Computed values

| Compound | Symmetry | Case | Method | Result |
|---|---|---|---|---|
| β-Nb₂N | P3̄1m, #162 | - | phonons alone in PBEsol, at 300 K | electron mean free path λ (300 K) 5.9 nm |
| TmMn2 | P63/mmc | - | Meep, on r²SCAN | dense L/S contrast of the mask 95.5 %; mask's best-focus shift between two pitches 9.1 nm |
| wurtzite-derived BeSiN₂ | - | - | r²SCAN+rVV10 | net spin moment 0.0 μB/atom |
| Al1 Ge1 Li1 Te4 | I4̄, #82 | - | r2SCAN | cell volume per atom 33 Å^3/atom |
| Mg4CdSe5 | I-4 | temperature: 600, bands: hse06, carriers: electrons, doping: 19 | strained cells' stresses (r²SCAN+rVV10) | longitudinal (P-wave) modulus fed into AMSET 73 GPa |
| O4 Th1 Ti1 | I4₁/amd, #141 | - | HSE06 | calculated E_gap 5.6 eV |
| AgZnInSe3 | I-42d | - | r²SCAN+rVV10 | cell volume per atom 26 Å^3/atom |
| F1 K1 Nb2 O6 Sr1 | Imma, #74 | - | r2SCAN | net spin moment 0.0 μB/atom |